the Bethe-Salpeter equation (on r²SCAN's bands) predicts that Al$_3$GaO$_6$ (R3) (gap: G0W0) has a BSE binding energy of the lowest singlet exciton of 0.493 eV, a splitting between the lowest singlet and the lowest bright exciton of 0.000 meV, an offset above S$_1$ of the lowest singlet exciton that is not optically dark of 0.000 meV, a total oscillator strength per unit volume of the lowest-energy bright exciton of 1.89 per nm³, a f$_{osc}$ (first bright exciton, optimal polarization) of 2.8 per nm³ and an energy of the lowest singlet exciton relative to the lowest triplet of 138.2 meV.
the Bethe-Salpeter equation (on r²SCAN's bands) gives anhydrite (CaSO4) (Cmcm) (gap: G0W0) a BSE binding energy of the lowest singlet exciton of 1.515 eV, a splitting between the lowest singlet and the lowest bright exciton of 6 meV, an offset above S$_1$ of the lowest singlet exciton that is not optically dark of 6 meV, a total oscillator strength per unit volume of the lowest-energy bright exciton of 1.75 per nm³ and a f$_{osc}$ (first bright exciton, optimal polarization) of 5.3 per nm³.
the Bethe-Salpeter equation (on r²SCAN's bands) predicts that SnGeF$_4$ (Aem2) has a BSE binding energy of the lowest singlet exciton of 0.806 eV, a splitting between the lowest singlet and the lowest bright exciton of 28 meV, an offset above S$_1$ of the lowest singlet exciton that is not optically dark of 0.000 meV, a total oscillator strength per unit volume of the lowest-energy bright exciton of 5.16 per nm³, a f$_{osc}$ (first bright exciton, optimal polarization) of 15.5 per nm³ and an energy of the lowest singlet exciton relative to the lowest triplet of 1262.5 meV.
the Bethe-Salpeter equation (on r²SCAN's bands) gives AuRbN$_4$ (I4/mmm) a BSE binding energy of the lowest singlet exciton of 1.222 eV, a splitting between the lowest singlet and the lowest bright exciton of 0.000 meV, a total oscillator strength per unit volume of the lowest-energy bright exciton of 1.27 per nm³, a f$_{osc}$ (first bright exciton, optimal polarization) of 3.8 per nm³ and an energy of the lowest singlet exciton relative to the lowest triplet of 338.0 meV.